diamond cubic silicon, F$_{i}$-C$_{Si}$ associate, charge 0, spin 1/2, about Cs symmetry, nucleus: Si with 4 Si at 2.33 to 2.39 Å, 2.39 Å from the atom with the most spin, mean of 2 alike; DD-PBE0 on HSE06 geometries (remark: this charge is never the stable one; probably depends on the cell's size); net spin within the atom's Voronoi cell 0.039 electrons